Crystal  Symmetry  System  Method  Remark  E_form [eV]
PtRh₃La₂P₄  #21  neutral carbon in an interstitial position (Cᵢ), pure-element reservoirs, 30-atom supercell  PBEsol  -  2.48
MnLiCsTe₂  #119  neutral manganese vacancy defect (VMn), pure-element reservoirs, 45-atom supercell  HSE06  not the ground state; doubtful: it includes the strain energy of another functional's geometry  3.29